First-principles data

bare (0001) face of ruthenium, reaction [C5H7O2]* + HfCp2Me2 → Me* + [C5H7O2]Hf(C5H5)2Me* (HfCp2Me2 = bis(cyclopentadienyl)dimethylhafnium) at a full inhibitor layer of acetylacetone (enol) (bound by Hacac → C5H7O2* + ½ H2; 2.5 per nm²), less one molecule per cell,, 1.57 nm² slab cell, gas phase at 10 Pa; transition-state theory on rev-vdW-DF2//r²SCAN+rVV10 (remark: not checked against measurements; from a constrained structure, not a true saddle; the product can fall back, so it assumes a further step that takes 1 s; with estimated vibrations); log10 of the net rate per site in s⁻¹, ignoring competing reactions (150 °C) 0.7; log10 of the net rate per site in s⁻¹, ignoring competing reactions (250 °C) -0.1; log10 of the net rate per site in s⁻¹, ignoring competing reactions (350 °C) -1.7
a-TiO₂ (4.1 OH nm⁻²) bearing O-Mo(CO)₃(cht·H)* from O-H* + Mo(cht)(CO)₃ → O-Mo(CO)₃(cht·H)*, H2 adsorbed, cell footprint 1.46 nm²; rev-vdW-DF2//r²SCAN+rVV10 (remark: not checked against measurements; one patch of a glass that a learned potential made); molecular adsorption energy (negative if bound) -0.09 eV